Calculated properties

According to ωB97M-V//ωB97X-D3(BJ), the gas-phase ion-pair formation e⁻ + TiCl(OMe)3 → Ti(OMe)3⁺ + Cl⁻ + e⁻ (remark: not checked against measurements) has a thermochemical onset at 0 K of 7.34 eV.
At the r2SCAN level, HfNiGe [Pnma] (relaxed using the r2SCAN functional, b the shortest axis and c the longest) shows a ballistic-limit conductance per cross-sectional area, current crossing the (111) plane of 0.0711 ×10¹⁵ S/m².
According to r2SCAN+rVV10, the etch step *Ga + *NH2 + HBr(g) → *Ga-Br + NH3(g) (HBr turning NH2 into NH3) on (NH2 + H)/GaN(10-10) (1 NH2 per top Ga site, 1 H per top N site) (simulation box with 0.99 nm² in-plane area) has a Δμ⊥ per cell (outward positive, post-step minus pre-step surface, any gas product gone) of -0.23 e Å.
According to r2SCAN ΔSCF on r2SCAN+rVV10 geometries, an O atom (in C6H18HfN3O3; bonded to C, O and Hf) of the adsorbed product of the step O-Hf(NMe2)3* + O3 → O-Hf(NMe2)2(NMeCH2-OOOH)* (earlier: Hf(NMe2)4 binds at O-H and loses NMe2 as HNMe2) on hydroxylated (-111) face of monoclinic-phase HfO2 bearing 2.3 terminal and 2.3 bridging OH groups per square nanometer (0.76 nm⁻² coverage) (remark: its lab check passed, but had no case like this; the product may have lower forms; less sure, as electrons probably drifted into a level that the hole pulls down) has an O 1s core-electron binding energy (CEBE) from the adsorbate-free substrate's vacuum level on a scale anchored to one measured line of 538.28 eV, an EB(O 1s) − EB(substrate O 1s) of 3.08 eV and a final-state contribution to the O 1s core-level shift relative to the substrate peak of 0.28 eV.
According to r2SCAN, bulk ZnO (P63mc) in which antimony occupies 2.78% of the zinc positions (impurity density 1.2×10²¹ cm⁻³) (ordered doping, neutral 3m-symmetry centers, lattice parameters constrained to undoped r2SCAN values, excluding spin-orbit coupling) (remark: not checked against measurements; another form is close in energy, and other methods may prefer it) has a doping shift ΔEv of the lowest-energy component of the split VB edge of -0.466 eV, a spectral weight w of the lowest-lying state split from the VB edge of 7 %, a dopant-induced energy shift of the second-lowest-lying state split from the valence-band edge of 0.041 eV and a spectral weight w of the second-lowest-lying state split from the VB edge of 80 %.
At the harmonic transition-state theory on rev-vdW-DF2 level, the surface reaction HCO_ads → CH_ads + O_ads on Rh(111) with 4.0 × 10¹⁴ cm⁻² of preadsorbed CHC (slab area 1.01 × 10⁻¹⁴ cm² per cell) (remark: this method missed its lab check on clean surfaces' barriers; the surface itself rearranges; counts from the reactant's rearranged layer) shows a common logarithm of the rate constant of the back reaction in s⁻¹ per site, at 300 °C and unit coverages of -2.9.
At the PBEsol ΔSCF on r2SCAN+rVV10 geometries level, an O atom (in C2F3O2; bonded to C, and to 3 Mo of the surface) of reacted CF3COOH (split into C2F3O2 (on Mo) and H (on Mo)) on O(2×1)/Mo(110) with threefold-hollow adsorption at θ_O = 0.5 (0.89 nm⁻² coverage) (remark: its lab check passed, but had no case like this; other products may be lower) shows an O 1s core-electron binding energy (CEBE) from EF on a scale anchored to one measured line of 532.46 eV.
According to B2GP-PLYP-D3(BJ)//ωB97X-D3(BJ), the gas-phase dissociative ionization e⁻ + LaHCl2 → LaHCl⁺ + Cl + 2 e⁻ (remark: not checked against measurements) has a thermochemical onset at 0 K of 11.09 eV.
According to HSE06 on r2SCAN geometries, an O atom (bonded to 1 In, 2 Ga and 1 Zn; 3.44 Å from the defect) at interstitial H (charge +1; as a hydroxyl; nearest metals Zn at 2.4 Å, In at 2.4 Å, Zn at 2.6 Å, Ga at 2.7 Å and Zn at 2.9 Å) in amorphous In-Ga-Zn oxide (In:Ga:Zn = 2:2:1) (remark: such values missed their lab check; a learned potential made the glass) has a ¹⁷O C_Q of -2.53 MHz.
According to r2SCAN with HSE06 band edges + a polaron self-interaction correction, In on Zr's site in ZrSiO4 [I41/amd] (remark: such peaks were too low in GaN; this method missed its lab check on levels) has a peak emission energy Eem for electron capture at charge 0 (if radiative) of 4.31 eV.
According to ωB97X-D3(BJ), the gas-phase oxidative addition RhCl(CO) + HCl → RhHCl2(CO) has a Hirshfeld partial charge on the Rh atom of the first reactant of 0.40 e, a r(Cl-H) for the reacting bond of reactant 2 of 1.28 angstrom, a MBO(Cl–H) for the reacting bond in the second reactant of 0.99 and a q_Hirshfeld(Cl) in reactant 2 of -0.13 e.
According to transition-state theory on r2SCAN+rVV10, one H2O molecule in amorphous SiOₓ with x = 1.75 (modelled as Si40O70) (at one cell's bottleneck, in a ring of 8 Si and 7 O atoms, centred 2.43 Å from the nearest atom of the undisturbed glass, closest contact H to O 1.85 Å) (remark: not checked against measurements; the glass is a bond-switching model; uncertain by an order of magnitude or more; a real film may be far more permeable) has a log10(P in mol/m/s/Pa) for the given cell, dilute-gas regime, 200 °C of -15.5, a log10(P in mol/m/s/Pa) for the given cell, dilute-gas regime, 400 °C of -15.3 and a log10(P in mol/m/s/Pa) for the given cell, dilute-gas regime, 900 °C of -15.0.